Calculated properties

Within PBEsol on HSE06 geometries, Mn at the Si position in sinoite (disilicon dinitride oxide) (charge state -2, total spin 5/2, approximate point group C1) is found to have a net spin on all the Mn atoms of 4.35 electrons, a net spin on all the N atoms of 0.36 electrons, a net spin on all the O atoms of 0.15 electrons and a net spin on all the Si atoms of 0.14 electrons.